First-principles data

ZrS2 monolayer on a polar CuInP2Se6 monolayer, √3×√3 on 1×1 cells, rotated by 30°, the polar layer strained to fit, the polar layer's dipole away from ZrS2, which lies on its side without the Cu by HSE06 on r²SCAN+rVV10 geometries (remark: not checked against measurements) -> VBO (ZrS2 − polar layer) -0.728 eV, E_VBM(ZrS2) − E_vac(below the polar layer) -6.716 eV, conduction band offset of ZrS2 relative to the polar layer -0.798 eV, conduction band minimum of ZrS2 relative to the vacuum level below the polar layer -4.691 eV